Relaxed structures from a DFT study of the gas-phase ligand exchange TaH2(CH3O)3 + SiH4 → TaH3(CH3O)2 + SiH3OCH3

They can include metastable forms and fragments. Learned potentials proposed many of the starting structures.

The products' complex (3 C, 15 H, 3 O, 1 Si and 1 Ta atoms, singlet), relaxed in ωB97X-D3(BJ):
23
pbc="F F F"
Ta -0.887 -0.263 -0.56
C 1.432 -1.098 -2.539
H 0.838 -0.782 -3.412
H 2.363 -0.507 -2.506
H 1.699 -2.162 -2.655
O 0.701 -0.922 -1.352
C 1.665 0.526 1.24
H 2.121 0.591 2.238
H 1.435 1.539 0.88
H 2.358 0.035 0.54
O 0.439 -0.206 1.305
C -2.033 2.688 -0.086
H -2.964 2.822 0.49
H -1.28 3.398 0.297
H -2.234 2.916 -1.145
O -1.579 1.369 0.054
H -1.372 0.202 -2.214
H -2.242 -1.197 -1.148
Si 0.235 -1.583 2.261
H 0.479 -2.837 1.52
H 1.326 -1.434 3.272
H -1.442 -1.55 0.558
H -1.061 -1.546 2.963
